| Crystal | Space group | System | Functional | Remark | Si–O–Si bond angle [deg] |
|---|---|---|---|---|---|
| beta-trisilicon tetranitride | P6₃/m, No. 176 | oxygen-oxygen pair (O_N–O_N), charge 0, C1 symmetry, atom: the defect's O with the longer distance to its nearest Si, with 2 Si as neighbours | DFT-r2SCAN | the structure may be metastable in r2SCAN | 137 |